Task: estimate the r²SCAN result for TaW5N6 (P3m1).
Answer: volume per atom 12.0 Å3/atom

Q: What does GGA-PBEsol give for ordered Ta0.5Nb0.5C (R-3m) (-0.75% [1-100] uniaxial strain)?
A: The strain averaged over the two transverse directions is 0.189 %.

Q: What does SCAN give for MgGeN2 (P3m1) (remark: doubtful: the gap is so narrow that the bands may be inverted)?
A: The conduction-band effective mass is 0.11 m_e.

Q: What does TASK give for Sr2HfSnO6 (I4/m)?
A: The computed bandgap is 6.07 eV.